r²SCAN run on In₁₂Sn₃Bi (space group P4/mmm) finished: interband ε2 (0.5 eV) = 148, interband ε2 (0.75 eV) = 75, interband ε2 (1 eV) = 57, interband ε2 (1.25 eV) = 45, interband ε2 (1.5 eV) = 34, interband ε2 (2 eV) = 22
r²SCAN run on ThPd₂Si₂ (space group I4/mmm) finished: interband ε2 (0.5 eV) = 20, interband ε2 (0.75 eV) = 29, interband ε2 (1 eV) = 22, interband ε2 (1.25 eV) = 17, interband ε2 (1.5 eV) = 17, interband ε2 (2 eV) = 16
r²SCAN run on Tb₄PdGa₁₂ (space group Im3̄m) finished: interband ε2 (0.5 eV) = 110, interband ε2 (0.75 eV) = 70, interband ε2 (1 eV) = 54, interband ε2 (1.25 eV) = 47, interband ε2 (1.5 eV) = 36, interband ε2 (2 eV) = 28
r²SCAN run on ScMo₂ (space group P6₃/mmc) finished: interband ε2 (0.5 eV) = 102, interband ε2 (0.75 eV) = 57, interband ε2 (1 eV) = 47, interband ε2 (1.25 eV) = 45, interband ε2 (1.5 eV) = 39, interband ε2 (2 eV) = 24